Computed values

GaInZr4 (C2/m); TM (remark: doubtful: it includes the strain energy of another functional's geometry); formation energy from the elements: -0.37 eV atom⁻¹
AlIn3YN5 (R3m); HSE06; V/N: 15.0 Å3/atom
NiCu3Pd4Mn (Fmm2), under an applied pressure of 4 GPa; r²SCAN; V/N: 13.0 Å3/atom
CoRuAgCu (Pmm2); SevenNet-0 (machine-learned potential); formation energy from the elements: 0.38 eV atom⁻¹
BiInAgCo (Pmn2_1); r²SCAN; V/N: 20.5 Å3/atom
NiTiGe (P-62m), -1.6% (10-10) biaxial strain; PBEsol; N(E) within ~0.2 eV of E_F: 0.623 states/eV per atom; energy relative to the unstrained structure: 6.202 meV per atom; ⟨σ_∥⟩ (tension positive): -4.712 GPa
Co3CaSiGe3O12 (R-3); PBEsol (remark: doubtful: the gap is so narrow that the bands may be inverted); CBM effective mass: 3.13 mₑ
Ag4Cu (Immm); r2SCAN+rVV10; V/N: 15.9 Å3/atom